Calculations on an O atom (bonded to 2 Si at 1.61 to 1.64 Å with an angle of 148°; 2.6 Å from the defect's centre; 0.4 Å into the amorphous SiO2 from the interface) at interstitial H (charge +1; 0.2 Å into the Si from the interface) in a stack of SiO2/Si(001) (model 2) with r²SCAN ΔSCF on HSE06 geometries (remark: atoms' shifts narrowly missed their lab check; one small model of the interface; includes a wider rearrangement of the stack; atoms move off their sites) yield an O 1s chemical shift from the average binding energy in the bulk-like region of the amorphous SiO2 in the absence of the defect of -0.30 eV. With HISS, we obtain for the N_O defect in a-In-Ga-Zn-O with a cation ratio of In:Ga:Zn = 3:1:2 (at an O site originally bonded to Ga at 1.88 Å, Zn at 1.98 Å, In at 2.11 Å, In at 2.27 Å) (remark: a learned potential made the glass; not checked against measurements, and a related check on crystals missed; one site in one model; may include the glass's own relaxation) a trap depth Ec − Et (+1/-1) of 1.27 eV and a trap level Et − Ev (+1/-1) of 1.78 eV. With PBEsol (partly with r²SCAN force constants) + T-matrix and Boltzmann transport, we obtain for a Si interstitial defect in diamond (C) (charge -1, 1 unpaired electron, no free-carrier scattering, 1e20 defects/cm³) (remark: the same calculation in r2SCAN missed its lab check on dopants that give free carriers; leaves out scattering by the defect's spin or reorientation; from a small supercell, whose images affect the defect strongly) a lattice thermal conductivity suppression (1 − κL/κL,0) at room temperature of 78 % and a Δ(1/κ) at room temperature of 1.6 m K/kW. With DFT-HSE06, we obtain for a Cu interstitial defect in CuAu-I Ga0.5Al0.5As (an ordered alloy) (remark: a lower state may be missing; this method missed its lab check) a highest stable defect charge state of 1 e and a lowest stable charge state of 0.00 e. Calculations on the unimolecular decomposition of the isolated CuCl(CO) cation to CuCl + CO⁺ with ωB97M-V//ωB97X-D3(BJ) (remark: not checked against measurements) yield a fragmentation energy at 0 K of 5.80 eV. With PBE0-D3(BJ)//ωB97X-D3(BJ), we obtain for the gas-phase dissociative electron attachment e⁻ + GaHBr → GaBr + H⁻ (remark: not checked against measurements) a reaction threshold energy from thermochemistry at 0 K of 0.41 eV. Calculations on the gas-phase reaction IrCl(cod) + SiH4 → IrH(cod) + SiH3Cl (cod: 1,5-cyclooctadiene) with ωB97M(2)//PBE0-D3(BJ) (remark: not checked against measurements) yield a reaction enthalpy at 298 K of 55.5 kJ/mol. Calculations on the electron-attachment-induced cleavage of vapor-phase InO2 into neutral InO and the atomic oxygen anion with CCSD(T)//ωB97X-D3(BJ) (remark: not checked against measurements) yield a reaction threshold energy from thermochemistry at 0 K of 1.05 eV. With LAK on r²SCAN+rVV10 geometries, we obtain for 2H-WS2 (space group P63/mmc) with V replacing 2% of the W atoms (3.7×10²⁰ cm⁻³) (bulk layered crystal, periodic array of neutral dopants, at the undoped r2SCAN+rVV10 lattice, no spin-orbit coupling) (remark: the same calculation in HSE06 missed its lab check) a hole optical mass of 0.711 m_0 and an unscreened plasma energy ħω_p of 0.845 eV. With transition-state theory on r²SCAN+rVV10, we obtain for MoO2Cl2 adsorbed on a full inhibitor layer of methanethiol (bound by MeSH + OH* → CH3S* + H2O; 4.5 per nm²), less one molecule per cell, on amorphous Al2O3 film surface with an areal OH density of 7.2/nm² (1.11 nm² cell) (remark: not checked against measurements; one patch of a glass that a learned potential made; the slab has a lower form; with estimated vibrations) an Arrhenius activation energy Ea,des for desorption of the intact molecule, T = 400 °C of 1.36 eV, a log10 of the attempt frequency for molecular desorption in s⁻¹ at 400 °C of 19.1, a lg(k_des/s⁻¹), molecular desorption, T = 250 °C of 6.0, a lg(k_des/s⁻¹), molecular desorption, T = 400 °C of 8.9 and a lg(k_des/s⁻¹), molecular desorption, T = 550 °C of 10.7. Calculations on the O atom (of those within 4 Å) whose 1s level changes most at an O vacancy holding one H (charge +1) in amorphous In-Ga-Zn oxide (In:Ga:Zn = 1:2:1) with LAK ΔSCF on r²SCAN geometries (remark: not checked against measurements; a learned potential made the glass; some sites include a lasting rearrangement of the glass) yield a site-to-site variation (1σ) in the O 1s core-level shift across 12 sites of 0.35 eV. With PBE0-D3(BJ), we obtain for the gas-phase reaction Fe(guan)3 → Fe(guan)2 + guan (guan: N,N'-diisopropyl-2-dimethylamidoguanidinato) (remark: not checked against measurements; a ground state's spin is unsure) a bond dissociation enthalpy, ΔH_298 of 158.9 kJ/mol and an entropy of reaction, ΔS_rxn (T = 298 K, P = 1 bar) of 267 J/(mol K).